Calculated properties

When Cs4HfTe4 in P-43m is calculated with r2SCAN+rVV10, the density is 4.59 g/cc and the energy of cohesion is 3.42 eV/atom.

When ordered K0.5Li0.5F in Cmce is calculated with r2SCAN+rVV10, the density is 2.49 g/cc and the energy of cohesion is 4.13 eV/atom.

When Ba3MnNb2O9 in P-3m1 is calculated with DFT (PBE), the density is 6.18 g/cc, the energy relative to competing phases is -5 meV per atom and the energy of cohesion is 6.18 eV/atom. When it is measured, the density is 6.337 g/cm³ (perovskite, theoretical density from lattice constants).

When Ni4MnCl10 in C2/m is calculated with r2SCAN+U, the density is 3.28 g/cc and the energy relative to competing phases is 6 meV per atom.